Al3Sc (space group Pm-3m), Sc on Al's site at the coherent twin boundary on (111), a mirror twin, relative to its site in the bulk by r2SCAN (VASP) (remark: not checked against measurements) → site energy (0.0 Å from the fault's middle, beside 8 Al and 4 Sc) 0.048 eV, site energy (2.3 Å from the fault's middle, beside 8 Al and 4 Sc) -0.069 eV, site energy (4.7 Å from the fault's middle, beside 8 Al and 4 Sc) 0.010 eV